First-principles data

[DFT (PBE)] GeSi2 [C2/c, no. 15], (001) in-plane biaxial strain of -2.4%: atomic volume = 21 A^3/atom
[rev-vdW-DF2] Ge3SO6 [Cmcm, no. 63]: atomic volume = 15 A^3/atom
[DFT (PBE)] Y3FeIr5 [R-3, no. 148]: atomic volume = 18 A^3/atom
[SevenNet-0 (machine-learned potential)] Zr2WHfSi4 [Pm, no. 6]: atomic volume = 17 A^3/atom
[PBE+U] Cu2V4O9 [P-3c1, no. 165]: atomic volume = 10 A^3/atom
[DFT (PBE)] In2NAs [P3m1, no. 156]: atomic volume = 22 A^3/atom
[DFT-LDA] zinc-blende GaSb [F-43m, no. 216]: atomic volume = 28 A^3/atom
[DFT-LDA] In2Ga3AlP6 [Cm, no. 8], at p = 3 GPa: atomic volume = 19 A^3/atom